Simulation summary

Calculations on HgPtCl6 [C2/m] with DFT (LDA) yield a directionally averaged hole effective mass (harmonic mean) of 1.666 m0.

Calculations on hydrogen [No. 205] with PET-OMAD-S+D3(BJ) (machine-learned potential) yield a lowest zone-centre optic mode frequency (negative when imaginary) of 165.3 cm⁻¹.

Calculations on CsGaH4 [F-43m] with DFT (r2SCAN) yield a cell volume per atom of 20.5 Å³ per atom.

Calculations on Au₂GeS₂Se₂Sr [No. 5] (in the SrAg₂GeS₂Se₂ lattice) with PET-OMat-S (machine-learned potential) yield a lowest zone-centre optic mode frequency (negative when imaginary) of 30.02 cm⁻¹.

Calculations on TaZrMo2P4 [Pmm2] with DFT (PBEsol) yield a bulk resistivity at room temperature of 33.0 micro-ohm cm.

Calculations on ordered ScGa₀.₅Al₀.₅ [No. 51] with DFT (r2SCAN) yield a lattice parameter a of 4.735 Å, a b lattice parameter of 3.368 Å, a cell length c of 9.479 Å, a density of 4.099 g/cm³ and a mean nearest-neighbour distance of 2.880 Å.

Calculations on CsKTe [No. 216] with PET-OMat-S+D3(BJ) (machine-learned potential) yield an isotropic shear modulus μ (Hill approximation) of 4.17 GPa, a Hill Young's modulus E_H of 11.26 GPa, a c11 of 20.06 GPa, a c12 of 8.76 GPa, a c44 of 3.40 GPa and a Poisson's ratio (Voigt–Reuss–Hill average) of 0.350.

With DFT (r2SCAN), we obtain for CaCuSi₂ [No. 194] a density of 3.623 g/cm³, a mean nearest-neighbour distance of 2.538 Å, a lattice parameter a of 3.900 Å, a cell length c of 11.12 Å and an average Cu-site bond length (6 nearest neighbors) of 2.375 Å.